Computed values

PBEsol predicts that Cu2NbN2Br [P-6m2] has a volume of 13.0 Å³/atom.
PBEsol predicts that europium orthovanadate [I4_1/amd] has a volume of 13.8 Å³/atom.